Compound	Space group	Method	Result
Mn$_2$FeTaO$_6$	R3, #146	r2SCAN+U	valence-band hole effective mass within the ab plane 8.1 mₑ; m$_h$* (∥ c) 44 mₑ
K2Se3	Cmc21	r2SCAN+rVV10	m$_h$* (∥ c) 1.3 mₑ; a-axis hole effective mass 1.5 mₑ; hole effective mass along the b axis 7.4 mₑ
CdF4	C2/m	r2SCAN+rVV10	hole effective mass along the b axis 2.3 mₑ; m$_h$* (11° from a) 6.4 mₑ
BaHAsO$_4$·H$_2$O	Pbca, #61	r2SCAN meta-GGA	a-axis hole effective mass 5.8 mₑ; hole effective mass along the b axis 22 mₑ
CaZn$_2$TeO$_6$	R3, #146	r2SCAN meta-GGA	valence-band hole effective mass within the ab plane 7.5 mₑ; m$_h$* (∥ c) 6.3 mₑ
K3InF7	Cm	r2SCAN meta-GGA	hole effective mass along the b axis 30 mₑ
C$_{20}$H$_{12}$Ag$_2$O$_4$	C2/c, #15	r2SCAN+rVV10	m$_h$* (∥ c) 1.3 mₑ; hole effective mass along the b axis 2.5 mₑ
K$_3$Pm$_2$TbS$_6$	C2/m, #12	r2SCAN+rVV10	hole effective mass along the b axis 0.68 mₑ; a-axis hole effective mass 0.68 mₑ; hole effective mass perpendicular to the ab plane 3.5 mₑ
Cs$_2$GeCl$_5$F	I4mm, #107	r2SCAN+rVV10	valence-band hole effective mass within the ab plane 1.4 mₑ
(NH$_4$)$_2$CdNi(SCN)$_6$	P2$_1$/c, #14	r2SCAN+rVV10	m$_h$ at 8° to the (001) plane normal 1.7 mₑ; m$_h$* (8° from a) 3.8 mₑ; hole effective mass along the b axis 5.9 mₑ
RbKNa2Li12Si4O16	I4/m	r2SCAN meta-GGA	valence-band hole effective mass within the ab plane 4.6 mₑ; m$_h$* (∥ c) 4.6 mₑ
C$_{14}$H$_{14}$Cl$_2$N$_4$Zn	P2$_1$, #4	r2SCAN+rVV10	hole effective mass along the b axis 6.0 mₑ; hole effective mass at 9° from the a* axis 6.6 mₑ; valence-band hole effective mass at an angle of 9° to c 12 mₑ
La(SO$_4$)Cl	P2$_1$/c, #14	r2SCAN meta-GGA	a-axis hole effective mass 1.1 mₑ; hole effective mass perpendicular to the ab plane 9.3 mₑ; hole effective mass along the b axis 11 mₑ
Ti(SO$_4$)$_2$	C2/m, #12	r2SCAN+rVV10	hole effective mass along a* 6.9 mₑ; hole effective mass along the b axis 9.3 mₑ; m$_h$* (∥ c) 12 mₑ
alpha-LiGaO$_2$	-	r2SCAN meta-GGA	valence-band hole effective mass within the ab plane 1.7 mₑ; m$_h$* (∥ c) 1.3 mₑ
Na$_3$La$_3$SnS$_8$	R$\bar{3}$m, #166	r2SCAN+rVV10	valence-band hole effective mass within the ab plane 2.9 mₑ; m$_h$* (∥ c) 1.6 mₑ
Zr3(AsO4)4(O2)2	P-1	r2SCAN meta-GGA	hole effective mass at 9° from the b axis 4.3 mₑ; hole effective mass at 21° from the a* axis 15 mₑ; effective mass of holes in a direction inclined at 20° to [10$\bar{1}$] 17 mₑ
NaLi$_2$SbCl$_8$	P$\bar{1}$, #2	r2SCAN+rVV10	effective mass of holes in a direction inclined at 14° to [011] 4.4 mₑ; effective mass of holes in a direction inclined at 12° to [01$\bar{1}$] 13 mₑ; hole effective mass at 6° from the a* axis 24 mₑ
K2Mn(CO3)2	R-3m	r2SCAN+U	valence-band hole effective mass within the ab plane 1.5 mₑ; m$_h$* (∥ c) 8.8 mₑ
Cm5Nb2O12	C2/m	r2SCAN meta-GGA	m$_h$* (∥ c) 1.9 mₑ; hole effective mass along the b axis 5.3 mₑ
Tl2MnBr4	P21/m	r2SCAN+U+rVV10	hole effective mass along the b axis 1.1 mₑ; m$_h$ at 18° to the (001) plane normal 2.6 mₑ; m$_h$* (18° from a) 14 mₑ
Tl$_3$PmY$_2$S$_6$	C2/m, #12	r2SCAN+rVV10	hole effective mass perpendicular to the ab plane 0.21 mₑ; a-axis hole effective mass 0.57 mₑ; hole effective mass along the b axis 0.57 mₑ
Na$_2$MgGeSe$_4$	I$\bar{4}$2m, #121	r2SCAN meta-GGA	valence-band hole effective mass within the ab plane 0.68 mₑ; m$_h$* (∥ c) 3.6 mₑ
double perovskite Nd$_2$MgIrO$_6$	-	r2SCAN meta-GGA	hole effective mass along the b axis 2.5 mₑ; m$_h$* (12° from a) 8.7 mₑ; m$_h$ at 12° to the (001) plane normal 35 mₑ
C$_8$H$_{10}$CdCl$_2$N$_4$	Pc, #7	r2SCAN+rVV10	hole effective mass at 19° from the a* axis 2.0 mₑ; hole effective mass along the b axis 8.9 mₑ; valence-band hole effective mass at an angle of 19° to c 40 mₑ
LiPuSe$_2$	R$\bar{3}$m, #166	r2SCAN meta-GGA	valence-band hole effective mass within the ab plane 0.37 mₑ; m$_h$* (∥ c) 3.2 mₑ
BaHoAgSe$_3$	Cmcm, #63	r2SCAN+rVV10	a-axis hole effective mass 0.36 mₑ; m$_h$* (∥ c) 0.92 mₑ; hole effective mass along the b axis 1.1 mₑ
BaNb$_2$O$_6$	P$\bar{3}$1m, #162	r2SCAN meta-GGA	valence-band hole effective mass within the ab plane 1.2 mₑ; m$_h$* (∥ c) 1.5 mₑ
Mn$_3$(PO$_4$)$_2$	P2$_1$/c, #14	r2SCAN+U	m$_h$ at 16° to the (001) plane normal 1.8 mₑ; hole effective mass along the b axis 2.9 mₑ; m$_h$* (16° from a) 6.2 mₑ
MnZr(AsO4)2	I-4m2	r2SCAN+U	valence-band hole effective mass within the ab plane 6.3 mₑ; m$_h$* (∥ c) 15 mₑ
BeGeCl$_4$	Cmcm, #63	r2SCAN+rVV10	a-axis hole effective mass 0.41 mₑ; m$_h$* (∥ c) 7.0 mₑ; hole effective mass along the b axis 7.6 mₑ
AgAsO$_3$	R$\bar{3}$, #148	r2SCAN meta-GGA	valence-band hole effective mass within the ab plane 2.6 mₑ; m$_h$* (∥ c) 1.1 mₑ